Calculated properties

N on a lattice site adjacent to Ge on a lattice site in diamond cubic Si (Fd-3m, cubic) (most stable geometry for each charge state) was studied in r²SCAN, where its (0/+) defect level above the top of the valence band equals 0.03 eV, its rate of change with pressure of ET − EV for the (+1/0) level equals 25 meV/GPa and its pressure coefficient of EC − ε(+1/0) equals -43 meV/GPa.

Zr at the Si position in alpha-Si3N4 (substitutional on Wyckoff letter c (multiplicity 6), nitrogen coordination number 4, mean neighbour distance 1.74 Å) was studied in DD-RSH-CAM (remark: less sure for a partly filled d or f shell; the carriers may be the host's own; a charge may not be stable), where its (3−/−) defect level above the top of the valence band equals 6.30 eV, its (3−/−) defect level below the bottom of the conduction band equals 0.95 eV, its (4−/3−) defect level above the top of the valence band equals 6.51 eV and its (4−/3−) defect level below the bottom of the conduction band equals 0.75 eV.

Cl on O's site in B-Nb2O5 (C2/c) (on the 8f site with 2 Nb neighbours at a mean 1.94 Å) was studied in HSE (remark: the host's gap is unsure; this method missed its lab check), where its (0/+) defect level above the top of the valence band equals 3.61 eV and its (0/+) defect level below the bottom of the conduction band equals 0.56 eV.

K in an interstitial position in rutile SnO2 (P4_2/mnm, tetragonal) was studied in HSE06 + a hydrogenic model with r²SCAN's band mass (remark: a lower state may be missing; the host's gap may be too narrow; this method missed its lab check), where its (0/+) defect level above the top of the valence band equals 2.84 eV and its (0/+) defect level below the bottom of the conduction band equals 0.03 eV.

Fe on C's site in 3C-SiC (F-43m) was studied in r²SCAN with HSE06 band edges (remark: less sure for a partly filled d or f shell; this method missed its lab check), where its (+/2+) defect level above the top of the valence band equals 1.07 eV, its (+/2+) defect level below the bottom of the conduction band equals 1.16 eV, its (0/+) defect level above the top of the valence band equals 1.73 eV and its (0/+) defect level below the bottom of the conduction band equals 0.50 eV.

La at the Sr position in tausonite (TiSrO3) was studied in DD-RSH-CAM (remark: less sure for a partly filled d or f shell; this method missed its lab check), where its (0/+) defect level above the top of the valence band equals 3.96 eV and its (0/+) defect level below the bottom of the conduction band equals 0.31 eV.

Within G₀W₀@r²SCAN + r²SCAN relaxation energies, interstitial W in B-Ta2O5 (C2/c) (remark: a lower state may be missing; spin-orbit coupling matters here, and is left out; less sure for a partly filled d or f shell; an unsure finite-size correction; the host's gap is unsure; not converged with the cell's size; not checked against measurements) is found to have a (5+/6+) defect level above the top of the valence band of 2.54 eV, a (4+/5+) defect level above the top of the valence band of 2.82 eV and a (2+/4+) defect level above the top of the valence band of 3.12 eV.

Te-site C in free-standing 2H-MoTe2 single layer was studied in rev-vdW-DF2 (remark: such values missed their lab check), where its (−/0) defect level above the top of the valence band equals 0.93 eV, its (−/0) defect level below the bottom of the conduction band equals 0.18 eV, its Fermi-level position of the 0/-1 charge-state transition, with the vacuum level as zero equals -4.15 eV, its (2−/−) defect level above the top of the valence band equals 1.53 eV, its (2−/−) defect level below the bottom of the conduction band equals -0.43 eV and its Fermi-level position of the -1/-2 charge-state transition, with the vacuum level as zero equals -3.55 eV.